Simulation summary

With DFT (PBE), we obtain for WTe2 (Pmn21) a DOS near E_F (about ±0.4 eV) of 0.271 states/eV per atom. Calculations on TlIn (R-3m) with DFT (PBEsol) yield a DOS near E_F (about ±0.4 eV) of 0.471 states/eV per atom. With PW91, we obtain for Cu3InGa2S3Se3 (P31m) a DOS near E_F (about ±0.4 eV) of 0.251 states/eV per atom. With r2SCAN meta-GGA, we obtain for a magnesium substitutional on thallium in LiCa2Tl (Fm-3m) (sublattice concentration 1/8) a DOS near E_F (about ±0.4 eV) of 0.510 states/eV per atom.